Computed values

According to r2SCAN with a full core hole, an O atom (neighbours Zn at 2.01 Å (which has 4 O), Ga at 2.17 Å (5 O), In at 2.18 Å (6 O), In at 2.27 Å (6 O)) in amorphous phase of In-Ga-Zn-O with 2:1:2 cation stoichiometry (no defects, quench #5, broadening = 1 eV, energy calibrated to expt. ZnO peak) (remark: such values missed their lab check; a learned potential made the glass) has an O K-edge XANES onset energy at σ = 0.25 Mb of 531.77 eV, a center of gravity of the O K-edge absorption from 528 to 548 eV of 538.01 eV, an E_peak (O K-edge XAS, peak 1 of 3) of 534.0 eV, a hν at the 2nd of 3 O K-edge absorption maxima of 538.8 eV and an energy position of peak 3 of 3 in the O K-edge absorption spectrum of 544.4 eV.

At the LAK with a full core hole on r2SCAN geometries level, an O atom (neighbours Zn at 1.91 Å (which has 4 O), In at 2.16 Å (5 O), In at 2.24 Å (6 O), In at 2.33 Å (6 O)) in amorphous phase of In-Ga-Zn-O with 3:2:1 cation stoichiometry (no defects, quench #2, broadening = 1 eV, energy calibrated to expt. ZnO peak) (remark: such values missed their lab check; a learned potential made the glass) shows an O K-edge XANES onset energy at σ = 0.25 Mb of 531.93 eV, a center of gravity of the O K-edge absorption from 528 to 548 eV of 538.25 eV, an E_peak (O K-edge XAS, peak 1 of 2) of 533.6 eV and a hν at the 2nd of 2 O K-edge absorption maxima of 538.3 eV.

According to r2SCAN with half a core hole, an O atom (neighbours Zn at 1.96 Å (which has 5 O), Zn at 1.99 Å (4 O), Zn at 2.00 Å (4 O), In at 2.21 Å (6 O)) in amorphous InGaZnO4 cooled from the melt at 3 K/ps (no defects, quench #6, broadening = 1 eV, energy calibrated to expt. ZnO peak) (remark: such values missed their lab check; a learned potential made the glass) has an O K-edge XANES onset energy at σ = 0.25 Mb of 531.61 eV, a center of gravity of the O K-edge absorption from 528 to 548 eV of 538.88 eV, an E_peak (O K-edge XAS, peak 1 of 3) of 534.1 eV, a hν at the 2nd of 3 O K-edge absorption maxima of 537.1 eV and an energy position of peak 3 of 3 in the O K-edge absorption spectrum of 539.4 eV.

According to LAK with a full core hole on r2SCAN geometries, an O atom (neighbours Ga at 1.80 Å (which has 4 O), Ga at 1.91 Å (5 O), In at 2.08 Å (5 O)) in amorphous phase of In-Ga-Zn-O with 4:1:1 cation stoichiometry (no defects, quench #6, broadening = 1 eV, energy calibrated to expt. ZnO peak) (remark: such values missed their lab check; a learned potential made the glass) has an O K-edge XANES onset energy at σ = 0.25 Mb of 532.29 eV, a center of gravity of the O K-edge absorption from 528 to 548 eV of 538.94 eV, an E_peak (O K-edge XAS, peak 1 of 2) of 534.6 eV and a hν at the 2nd of 2 O K-edge absorption maxima of 539.6 eV.